Calculated properties

r2SCAN disordered spins gives tetragonal Al₂CoMn (P4/mmm, No. 123) (transition: Curie) a mean-field Curie temperature from disordered spins of 580 K.